Computed values

ωB97M-V with measured sublimation enthalpies run on reaction 1/2 [RhCl(PF3)2]2(g) + 1/6 (CH3)2NNH2(g) → Rh(s) + 2 PF3(g) + 1/3 HCN(g) + HCl(g) (remark: this method missed its lab check) finished: reaction enthalpy at 298 K = 0.93 eV
ωB97M-V with measured sublimation enthalpies and rev-vdW-DF2's formation energy of the solid run on reaction Pt(CH3)3Cp(g) + SiH3N(CH3)2(g) → PtSi(s) + CpH(g) + CH3NCH2(g) + 3/2 C2H4(g) + 3 H2(g) (remark: this method missed its lab check) finished: reaction enthalpy at 298 K = -0.55 eV
ωB97M(2) with measured sublimation enthalpies and rev-vdW-DF2's formation energy of the solid run on reaction TiCl4(g) + 3/2 [AlCl3]2(g) + 13/2 H2(g) → Al3Ti(s) + 13 HCl(g) (remark: the same calculation in ωB97M-V missed its lab check) finished: reaction enthalpy at 298 K = 13.82 eV
CCSD(T) with measured sublimation enthalpies and rev-vdW-DF2's formation energy of the solid run on reaction 8 AlH3(N(CH3)3)(g) + TaI5(g) → Al3Ta(s) + 5 AlH2I(g) + 8 N(CH3)3(g) + 7 H2(g) finished: reaction enthalpy at 298 K = 2.05 eV
CCSD(T) with measured sublimation enthalpies and rev-vdW-DF2's formation energy of the solid run on reaction Ni(dmap)2(g) + 1/2 Si2H6(g) → NiSi(s) + 2 CH3N(CH3)CH2C(CH3)O(g) + 5/2 H2(g), dmap: 1-dimethylamino-2-propoxide finished: reaction enthalpy at 298 K = 0.08 eV
ωB97M-V with measured sublimation enthalpies run on the reaction Ru(acac)2(CO)2(g) + 2 SiH4(g) → Ru(s) + 2 SiH3OC(CH3)(CHC(CH3)(O))(g) + 1/2 C2H4(g) + CO2(g), acac: acetylacetonate (remark: this method missed its lab check) finished: reaction enthalpy at 298 K = -1.47 eV
CCSD(T) with measured sublimation enthalpies and rev-vdW-DF2's formation energy of the solid run on reaction 31 Ni(tmeda)Cl2(g) + 6 Si2Cl6(g) + 49 H2(g) → Ni31Si12(s) + 31 tmeda(g) + 98 HCl(g), tmeda: tetramethylethylenediamine finished: reaction enthalpy at 298 K = 49.36 eV
ωB97M-V with measured sublimation enthalpies and rev-vdW-DF2's formation energy of the solid run on reaction MoO2Br2(g) + 5 SiH3CH3(g) → MoSi2(s) + SiBr2(g) + 2 SiO(g) + 15/2 H2(g) + 5 CH3(g) (remark: this method missed its lab check) finished: reaction enthalpy at 298 K = 10.33 eV
ωB97M(2) with measured sublimation enthalpies run on Mo(CH2CHCH2)4 (g) + 2 CH3CH2OH (g) = Mo (s) + 4 CH3CHCH2 (g) + 2 CH3CHO (g) (remark: the same calculation in ωB97M-V missed its lab check) finished: reaction enthalpy at 298 K = -0.78 eV
CCSD(T) with measured sublimation enthalpies and rev-vdW-DF2's formation energy of the solid run on reaction Al(N(CH3)2)3(g) + Rh(CH2CHCH2)(CO)2(g) → RhAl(s) + CH3CHCH2(g) + HN(CH3)2(g) + 2 CH3NCH2(g) + 2 CO(g) finished: reaction enthalpy at 298 K = 0.88 eV
ωB97M-V with measured sublimation enthalpies and rev-vdW-DF2's formation energy of the solid run on the reaction Ni(PF3)4(g) + Si2H6(g) → NiSi2(s) + 4 PF3(g) + 3 H2(g) (remark: this method missed its lab check) finished: reaction enthalpy at 298 K = -0.53 eV
ωB97M-V with measured sublimation enthalpies and rev-vdW-DF2's formation energy of the solid run on reaction Ti(N(CH3)2)2Cl2(g) + 1/2 [AlCl3]2(g) + 3/2 H2(g) → TiAl(s) + 2 CH3NCH2(g) + 5 HCl(g) (remark: this method missed its lab check) finished: reaction enthalpy at 298 K = 8.01 eV